layered LiMoO2 [R-3m]; r²SCAN+rVV10; density of states at the Fermi level: 0.228 states/eV per atom; mean Fermi velocity: 7.692 10⁵ m/s
AsGa2AlP4 [P-4m2, tetragonal], at the lattice parameters of InGa2AlP4; PBEsol; density of states at the Fermi level: 0.163 states/eV per atom
WVS2Te2 [P3m1], +4.5% biaxial strain in the (0001) plane; r²SCAN+rVV10; density of states at the Fermi level: 0.187 states/eV per atom; spin polarisation near the Fermi level: 77.07 %; largest spin moment on one atom: 1.115 μB
YCd4PO4 [P4/mmm, tetragonal]; PBE; density of states at the Fermi level: 0.015 states/eV per atom; shear modulus (Hill average): 35.31 GPa; Young's modulus (Hill average): 93.31 GPa; elastic constant C11: 149.2 GPa; elastic constant C12: 86.53 GPa; elastic constant C13: 46.77 GPa
MnTe [P63/mmc]; revTPSS; density of states at the Fermi level: 1.152 states/eV per atom; mean Fermi velocity: 2.591 10⁵ m/s; spin polarisation near the Fermi level: -38.30 %; largest spin moment on one atom: 2.214 μB [measured: MnTe (NiAs type, P63/mmc): ordered moment = 5 μB (for Mn)]
Pb2TiVS6 [Pmm2, orthorhombic]; PBEsol; density of states at the Fermi level: 0.272 states/eV per atom; spin polarisation near the Fermi level: 82.74 %; largest spin moment on one atom: 0.931 μB
CoNiGeSi [P21], -0.5% biaxial strain in the (100) plane; LDA; density of states at the Fermi level: 0.446 states/eV per atom; energy relative to the unstrained cell: 0.537 meV/atom; mean in-plane stress, positive in tension: -1.528 GPa
Pt4C [Pm-3m, cubic]; LDA; density of states at the Fermi level: 1.061 states/eV per atom
ZnCuO2 [P4/mmm, tetragonal]; r2SCAN; density of states at the Fermi level: 0.363 states/eV per atom; mean Fermi velocity: 4.677 10⁵ m/s
Mn2GaAlGe2 [P4mm, tetragonal], (110)-plane biaxial strain: -2.4%, cell clamped out of plane; PBE; density of states at the Fermi level: 0.659 states/eV per atom; spin polarisation near the Fermi level: -71.90 %; largest spin moment on one atom: 1.763 μB
Ga3CeO4 [Amm2], at 15 GPa; PBE; density of states at the Fermi level: 0.586 states/eV per atom; spin polarisation near the Fermi level: 44.22 %; largest spin moment on one atom: 0.481 μB
HfZr3N4 [P4/mmm]; PBEsol; density of states at the Fermi level: 0.312 states/eV per atom